DFT (r2SCAN) gives YCuSn2 (space group Cmcm) a ratio of the second-largest to the largest principal plasma energy of 0.77, a flat-surface solar absorptance of 38 %, a visible light transmittance of a film 200 nm thick of 0.00 %, a negative of the ratio of the real to the imaginary part of the permittivity at 555 nm of 0.16, an optical reflectivity at a wavelength of 555 nm of 58 % and an absolute reflectance anisotropy between polarizations at 555 nm of 16 points. DFT (r2SCAN) predicts that V5Ge2B (space group I4/mcm) has a ratio of the second-largest to the largest principal plasma energy of 0.94, a flat-surface solar absorptance of 41 %, a visible light transmittance of a film 10 nm thick of 24 %, a negative of the ratio of the real to the imaginary part of the permittivity at 633 nm of 0.15, an optical reflectivity at a wavelength of 633 nm of 57 % and an absolute reflectance anisotropy between polarizations at 633 nm of 5 points.